First-principles data

r2SCAN+rVV10 run on Ru(0001) (clean surface), reaction Hf(NMe2)4 → C8H23HfN4* + H* (by C-H scission; Hf(NMe2)4 = tetrakis(dimethylamido)hafnium) at a full inhibitor layer of pivalic acid (bound by tBuCOOH → C5H9O2* + ½ H2; 3.8 per nm²), 1.57 nm² cell finished: Bader charge of the reacting Ru atom at the transition state = 0.02 e, Bader charge of the reacting C atom at the transition state = 0.58 e, Bader charge of the reacting H atom at the transition state = -0.20 e